formula  system  theory  remark  result
non-crystalline InGaZnO4  Ga atom (bonded to 4 O at 1.79 to 1.89 Å), quenched, defect-free, sample ID 7  HSE06 on r2SCAN geometries  such values missed their lab check; a learned potential made the glass  ⁷¹Ga QCC (C_Q) -18.5 MHz
OH-terminated α-cristobalite SiO2(101) with 4.9 single Si-OH groups per nm²  band of the symmetric Mo-Cl stretch of Cl bonded to Mo (one mode per cell) at the reacting site before the step O-MoCl4* + NH3 → O-MoCl3(NH2)* + HCl (earlier: MoCl5 binds at O-H and loses Cl as HCl), 1.6 nm² supercell  r2SCAN+rVV10  -  d_avg of the bonds involved in the stretching mode 2.253 Å; k∥ (Cartesian, interatomic, along the bond) 14.1 eV/Å²